Simulation summary

DFT-r2SCAN gives spinel cobalt gallate a crystallographic density D_x of 6.01 g cm⁻³, a ΔE vs. competing phases of -9 meV/atom and an E_coh per atom of 4.95 eV atom⁻¹.
DFT-r2SCAN predicts that NaInTe2 (R-3m) has a crystallographic density D_x of 5.37 g cm⁻³, a ΔE vs. competing phases of 47 meV/atom and an E_coh per atom of 2.71 eV atom⁻¹.
r2SCAN+D4 predicts that Bi2NbHf (Amm2, #38) has a crystallographic density D_x of 12.30 g cm⁻³, a ΔE vs. competing phases of 77 meV/atom and a D(E_F) of 0.40 per eV per atom.
DFT-r2SCAN predicts that LaSr2O3 (P-3m1, #164) has a crystallographic density D_x of 5.84 g cm⁻³, a ΔE vs. competing phases of 25 meV/atom and a D(E_F) of 0.18 per eV per atom.
DFT-r2SCAN gives InBaLiNaKTe3 (P3m1, #156) a crystallographic density D_x of 3.88 g cm⁻³, a ΔE vs. competing phases of 112 meV/atom and an E_coh per atom of 3.02 eV atom⁻¹.
r2SCAN+U predicts that β-vanadium pentoxide (P2_1/m, #11) has a crystallographic density D_x of 3.71 g cm⁻³ and a ΔE vs. competing phases of 27 meV/atom. When V2O5 (orthorhombic, Pmmn) is measured, the density is 3.35 g/cm³ (theoretical density).
DFT-r2SCAN predicts that Sr2Mg4InGa3N8 (P2/m) has a crystallographic density D_x of 4.91 g cm⁻³, a ΔE vs. competing phases of 16 meV/atom and an E_coh per atom of 4.07 eV atom⁻¹.
r2SCAN+U gives ferric oxide (Fe2O3) (Imm2, #44) a crystallographic density D_x of 3.27 g cm⁻³ and a ΔE vs. competing phases of 160 meV/atom. As measured, Fe2O3 (hematite, R-3c) has a density of 5.27 g/cm³ (X-ray).
DFT-r2SCAN predicts that ZnNb3Ti (I4mm, #107) has a crystallographic density D_x of 7.66 g cm⁻³, a ΔE vs. competing phases of 50 meV/atom, an E_coh per atom of 5.15 eV atom⁻¹ and a D(E_F) of 1.16 per eV per atom.
DFT-r2SCAN predicts that Sc3Pt8In19 (P63/mmc) has a crystallographic density D_x of 9.97 g cm⁻³, a ΔE vs. competing phases of 65 meV/atom, an E_coh per atom of 4.00 eV atom⁻¹ and a D(E_F) of 0.41 per eV per atom.
r2SCAN+rVV10 predicts that fluoborite (Mg3BO3F3) has a crystallographic density D_x of 3.05 g cm⁻³, a ΔE vs. competing phases of -18 meV/atom and an E_coh per atom of 5.68 eV atom⁻¹. Experiment gives it a density of 2.96 g/cm³ (nocerine).
DFT-r2SCAN predicts that Cd2HgMgS4 (I-42m, #121) has a crystallographic density D_x of 4.84 g cm⁻³, a ΔE vs. competing phases of 20 meV/atom and an E_coh per atom of 2.88 eV atom⁻¹.
r2SCAN+rVV10 predicts that BeSiSb2 (I-42d, #122) has a crystallographic density D_x of 4.79 g cm⁻³, a ΔE vs. competing phases of 39 meV/atom and an E_coh per atom of 3.53 eV atom⁻¹.
r2SCAN+rVV10 gives BeGe4Te5 (P3m1, #156) a crystallographic density D_x of 5.85 g cm⁻³, a ΔE vs. competing phases of 56 meV/atom and an E_coh per atom of 3.34 eV atom⁻¹.
r2SCAN+rVV10 gives Tl2TaRb5As4 (Pnma, #62) a crystallographic density D_x of 5.35 g cm⁻³, a ΔE vs. competing phases of -80 meV/atom and an E_coh per atom of 3.03 eV atom⁻¹.
DFT-r2SCAN gives TiZrSi (P-62m, #189) a crystallographic density D_x of 5.26 g cm⁻³, a ΔE vs. competing phases of -47 meV/atom, an E_coh per atom of 5.86 eV atom⁻¹ and a D(E_F) of 0.52 per eV per atom.
r2SCAN+rVV10 gives LiGa6Si (Imm2) a crystallographic density D_x of 4.50 g cm⁻³, a ΔE vs. competing phases of 39 meV/atom and an E_coh per atom of 3.16 eV atom⁻¹.
DFT-r2SCAN predicts that Pd8Hf (I4/mmm, #139) has a crystallographic density D_x of 12.40 g cm⁻³, a ΔE vs. competing phases of -18 meV/atom, an E_coh per atom of 4.81 eV atom⁻¹ and a D(E_F) of 0.84 per eV per atom.
DFT-r2SCAN gives vanadium monoxide (VO) (Pm-3m, #221) a crystallographic density D_x of 5.62 g cm⁻³, a ΔE vs. competing phases of 67 meV/atom, an E_coh per atom of 5.95 eV atom⁻¹ and a D(E_F) of 0.49 per eV per atom. As measured, VO (Fm-3m) has a density of 5.5 g/cm³ and a cohesive energy of 1195 kJ/mol (heats of formation).
DFT-r2SCAN gives Ru2MnTa (Fm-3m, #225) a crystallographic density D_x of 12.27 g cm⁻³, a ΔE vs. competing phases of -46 meV/atom and a D(E_F) of 0.79 per eV per atom.
r2SCAN+rVV10 gives Cu2SrNaSb2 (P-3m1, #164) a crystallographic density D_x of 5.38 g cm⁻³ and a D(E_F) of 0.244 per eV per atom.
DFT-r2SCAN gives BaTeF6 (P2_12_12_1, #19) a crystallographic density D_x of 5.30 g cm⁻³, a ΔE vs. competing phases of 24 meV/atom and an E_coh per atom of 4.20 eV atom⁻¹.
r2SCAN+rVV10 predicts that BaRbAsSe4 (Pnma, #62) has a crystallographic density D_x of 4.46 g cm⁻³, a ΔE vs. competing phases of 1 meV/atom and an E_coh per atom of 3.56 eV atom⁻¹.
DFT-r2SCAN gives diopside (calcium magnesium metasilicate) (C2/c, #15) a crystallographic density D_x of 3.27 g cm⁻³, a ΔE vs. competing phases of -16 meV/atom and an E_coh per atom of 6.21 eV atom⁻¹. As measured, it has a density of 3.31 g/cm³ (diopside, single crystal, 298 K).